Simulation summary

| Compound | System | Theory | Remark | Gibbs energy of activation at 25 °C taken as the largest increase from the reactants or any preceding minimum [kJ/mol] | log₁₀(k_TST/s⁻¹) per bond (25 °C, [etchant] = 1 M) |
|---|---|---|---|---|---|
| breaking of the Si-Ge bond in a cluster model of SiGe, SiH3-GeH3, on reaction with HF in the aqueous phase | 3 further explicit waters, etchant at 1 mol/L, associative path | DLPNO-CCSD(T)/CBS//B3LYP-D4 plus ωB97M-V/SMD solvation | this method missed its lab check; ωB97M-V's barriers for Ge and SiGe are far above those from measured etch rates | 95.4 | -3.9 |